First-principles data

r²SCAN gives CsMo6Se7 (R-3) a plasma frequency of 0.88 eV, an RMS Fermi velocity of 1.28 ×10⁵ m/s, an interconnect figure of merit ρλ of 96.8 ×10⁻¹⁶ Ω m², a minimum unscreened plasma frequency of 0.38 eV, a highest plasma frequency ωp in any direction of 1.05 eV and an electrical resistivity times electron mean free path (ρ·λ) for transport along the best axis of 71.4 ×10⁻¹⁶ Ω m².
r²SCAN gives La2PtCu3Ge4 (P-4m2) a plasma frequency of 4.18 eV, an RMS Fermi velocity of 5.84 ×10⁵ m/s, an interconnect figure of merit ρλ of 17.7 ×10⁻¹⁶ Ω m², a minimum unscreened plasma frequency of 3.50 eV, a highest plasma frequency ωp in any direction of 4.48 eV and an electrical resistivity times electron mean free path (ρ·λ) for transport along the best axis of 15.3 ×10⁻¹⁶ Ω m².